Computed values

the study of adsorption in BEEF-vdW (on RPBE's structures) run on Pd₃SrP₂ (C2/m), (001)-oriented surface finished: spread of the adsorption energy of H over BEEF-vdW's ensemble = 0.14 eV